DFT results

compound; case; functional; qB(reacting Ru, TS) from Bader charge analysis [e]; qB(reacting O, TS) from Bader charge analysis [e]; qB(reacting C, TS) from Bader charge analysis [e]
clean ruthenium (0001) surface; "reaction CHO2* → CHO* + O* at a full inhibitor layer of HCOOH (bound by HCOOH → CHO2* + ½ H2; 7.6 per nm²), A = 1.57 nm² per cell"; r2SCAN+rVV10; 0.15; -0.70; 0.76